* Ga-Zn-O in the amorphous phase (Ga:Zn at. ratio 1:5), metal with a share of the trapped electrons at an O vacancy (charge 0): r2SCAN meta-GGA (remark: such values missed their lab check; a learned potential made the glass) arithmetic mean of the unsigned ⁷¹Ga quadrupole couplings C_Q (eQV_zz/h) at 17 such gallium sites 17.6 MHz, minimum absolute ⁷¹Ga quadrupolar coupling constant C_Q among 17 sites where that atom is Ga 9.1 MHz, greatest absolute value of e²qQ/h (C_Q) for ⁷¹Ga among 17 such sites occupied by gallium 29.9 MHz, ⁷¹Ga NMR C_Q magnitude spread (1σ, 17 sites where that atom is Ga) 5.5 MHz